Simulation summary

Calculations on a single Cu adatom on W(110) with Ni in a quarter of its top layer with r2SCAN+rVV10 (remark: the added element's arrangement is assumed) yield a distance to the nearest W atom (at the easiest hop's saddle) of 2.47 Å, a height above the clean surface's outermost atom (at the easiest hop's saddle) of 2.05 Å, a Bader charge (at the easiest hop's saddle) of -0.21 e and a magnitude of its Hirshfeld spin moment (at the easiest hop's saddle) of 0.00 μB.